Calculated properties

Ge5 Sb4 Sn3 [P2]
functional: r²SCAN
remark: doubtful: it includes the strain energy of another functional's geometry
energy of mixing from SbSn2 and SbGe2 in the P2 structure: 7.420 meV/atom